{"compound": "Co2Pd2Pt", "space_group": "Immm", "method": "DFT (r2SCAN)", "net magnetic moment μ [Bohr magnetons per atom]": 1.0}
{"compound": "V4CoIr4", "space_group": "I4/mmm", "method": "DFT (r2SCAN)", "net magnetic moment μ [Bohr magnetons per atom]": 0.0}
{"compound": "NbVInC", "space_group": "P-3m1", "method": "DFT (r2SCAN)", "net magnetic moment μ [Bohr magnetons per atom]": 0.0}
{"compound": "FeAlAm3S7", "space_group": "P6_3", "method": "DFT (r2SCAN)", "net magnetic moment μ [Bohr magnetons per atom]": 1.2}
{"compound": "NaSr3IrO6", "space_group": "R-3c", "method": "DFT (r2SCAN)", "net magnetic moment μ [Bohr magnetons per atom]": 0.0}
{"compound": "Ti12Al3Sb", "space_group": "Pmmm", "method": "DFT (r2SCAN)", "net magnetic moment μ [Bohr magnetons per atom]": 0.8}
{"compound": "La7NBr12", "space_group": "R-3", "method": "r2SCAN+rVV10", "net magnetic moment μ [Bohr magnetons per atom]": 0.1}
{"compound": "ZrVAs", "space_group": "Pnma", "method": "DFT (r2SCAN)", "net magnetic moment μ [Bohr magnetons per atom]": 0.0}
{"compound": "Co2Rh4Ir3", "space_group": "C2/m", "method": "DFT (r2SCAN)", "net magnetic moment μ [Bohr magnetons per atom]": 0.0}
{"compound": "CrTa2S6", "space_group": "C2/m", "method": "r2SCAN+rVV10", "net magnetic moment μ [Bohr magnetons per atom]": 0.0}
{"compound": "CsInVCl6", "space_group": "P312", "method": "r2SCAN+U+rVV10", "net magnetic moment μ [Bohr magnetons per atom]": 0.0}
{"compound": "Hf4Mn3Rh", "space_group": "P2/m", "method": "DFT (r2SCAN)", "net magnetic moment μ [Bohr magnetons per atom]": 0.0}